DFT results

formula  space group  system  functional  remark  result
Ta2WMo2  C2/m  -  DFT (PBE)  -  density of states within about 0.2 eV of the Fermi level 0.530 states/eV per atom
C16 Zr2Ni  -  -  r2SCAN+rVV10  -  density of states within about 0.2 eV of the Fermi level 0.956 states/eV per atom
TaRuO4  Cmmm  -  DFT (PBE)  -  density of states within about 0.2 eV of the Fermi level 0.610 states/eV per atom
PtNiSi2 (010) surface  Pmc21  thickness t = 11.7 Å  DFT (PBE)  -  density of states within about 0.2 eV of the Fermi level 0.506 states/eV per atom
B2 CoAl (110) surface  -  thickness t = 10.0 Å  DFT-LDA  -  density of states within about 0.2 eV of the Fermi level 0.560 states/eV per atom
B11 ZrAg  P4/nmm  (001) surface, 19.6 Å film  DFT-LDA  -  density of states within about 0.2 eV of the Fermi level 0.883 states/eV per atom
Cs2TiPCl  P-6m2  -  DFT (PBEsol)  -  density of states within about 0.2 eV of the Fermi level 0.550 states/eV per atom; spin polarisation near the Fermi level 82.51 %; largest spin moment on one atom 1.238 μB
zinc-blende TaC (110) surface  -  thickness t = 5.0 Å  PW91  doubtful  density of states within about 0.2 eV of the Fermi level 0.277 states/eV per atom
TaSiC2  R3m  -  DFT (PBEsol)  -  density of states within about 0.2 eV of the Fermi level 0.385 states/eV per atom; mean Fermi velocity 3.735 10⁵ m/s
Co2HfSi2 (100) surface  I4/mmm  thickness t = 5.5 Å  DFT (PBEsol)  -  density of states within about 0.2 eV of the Fermi level 1.062 states/eV per atom
RuCoGeSi  -  (100) surface slab, thickness ≈ 14 Å, indices referred to the ordered cell, Pb substituted for the outermost Ge  DFT (PBE)  -  density of states within about 0.2 eV of the Fermi level 0.571 states/eV per atom; spin polarisation near the Fermi level -6.68 %; largest spin moment on one atom 0.636 μB
LaNiSi (110) surface  I41md  thickness t = 4.4 Å  DFT (PBEsol)  -  density of states within about 0.2 eV of the Fermi level 0.863 states/eV per atom
SrAl4  I4/mmm  -  DFT (PBE)  -  density of states within about 0.2 eV of the Fermi level 0.254 states/eV per atom
Heusler TiFe2Sn (110) surface  -  thickness t = 8.4 Å  WC  doubtful  density of states within about 0.2 eV of the Fermi level 1.100 states/eV per atom
ordered In0.5Ga0.5Bi (001) surface  P-4m2  thickness t = 14.4 Å  DFT (PBEsol)  doubtful  density of states within about 0.2 eV of the Fermi level 0.286 states/eV per atom
1T-TiSe2  -  2D sheet, 4L  PBE+D3(BJ)  -  density of states within about 0.2 eV of the Fermi level 0.303 states/eV per atom
Ti2NCl  P-6m2  -  DFT (PBE)  -  density of states within about 0.2 eV of the Fermi level 0.501 states/eV per atom; mean Fermi velocity 2.688 10⁵ m/s; shear modulus (Hill average) 106.9 GPa; Young's modulus (Hill average) 254.7 GPa; elastic constant C11 301.1 GPa; elastic constant C12 79.93 GPa
Y2C2IBr  Cm  sheet, 2 layers  DFT-LDA  -  density of states within about 0.2 eV of the Fermi level 0.278 states/eV per atom
Fe5Ni (010) surface  Cmmm  thickness t = 3.9 Å  DFT (PBE)  -  density of states within about 0.2 eV of the Fermi level 1.099 states/eV per atom; spin polarisation near the Fermi level -60.75 %; largest spin moment on one atom 2.812 μB
PtAl  -  (110) surface slab, with a thickness of about 13 Å  DFT (PBEsol)  -  density of states within about 0.2 eV of the Fermi level 0.353 states/eV per atom
rhombohedral NiSe (11-20) surface  -  thickness t = 9.8 Å  DFT (PBEsol)  -  density of states within about 0.2 eV of the Fermi level 0.523 states/eV per atom
Pd2BiSb  P-6m2  (11-20) surface, 10.5 Å film  WC  -  density of states within about 0.2 eV of the Fermi level 0.532 states/eV per atom
ordered GaAs0.5Sb0.5  P3m1  -  r2SCAN+rVV10  -  density of states within about 0.2 eV of the Fermi level 0.018 states/eV per atom
omega-phase Ti (11-20) surface  -  thickness t = 4.6 Å  r2SCAN meta-GGA  -  density of states within about 0.2 eV of the Fermi level 2.285 states/eV per atom